Task: estimate the r2SCAN with spin–orbit coupling result for Ga4O3(BO3)2 (C2/m).
Answer: Eg (r2SCAN+SOC) 4.12 eV
Measurements on it find a band gap of 4.46 eV (powder, sol-gel synthesis).

Task: estimate the r2SCAN result for NaY3SiS7 (P6_3).
Answer: hole effective mass mh* in the (001) plane 1.9 m_e and mh* along c 2.9 m_e

Q: What does r2SCAN give for SrPdZrS3 (P2_1/m)?
A: The ρλ product along the least favorable axis is 357 ×10⁻¹⁶ Ω m².

Q: What does r2SCAN give for MnPdCu6 (P-6m2)?
A: The abs. cross section per particle volume (small sphere in water, 400–700 nm) is 18 μm²/μm³ and the abs. cross section per particle volume (small sphere in water, 700–1350 nm) is 5.0 μm²/μm³.